Computed values

Task: estimate the r²SCAN+rVV10 result for a neutral Ba vacancy in BaIrNiAs₂ [I4̄m2] (25-atom cell, from the pure elements).
Answer: formation enthalpy 2.91 eV

Task: estimate the PET-OMat-S (machine-learned potential) result for a neutral H interstitial defect in Sc₄In₃N₇ [Imm2] (28-atom cell, from the pure elements).
Answer: formation enthalpy 1.04 eV

Task: estimate the PET-OMat-S (machine-learned potential) result for a neutral P vacancy (site 3 of 6) in Ta3Nb5P8 [Amm2] (32-atom cell, from the pure elements).
Answer: formation enthalpy 4.01 eV

Task: estimate the PET-OMat-S (machine-learned potential) result for a neutral Co vacancy in CoAl₃ [P3̄m1] (36-atom cell, Al-rich).
Answer: formation enthalpy 0.47 eV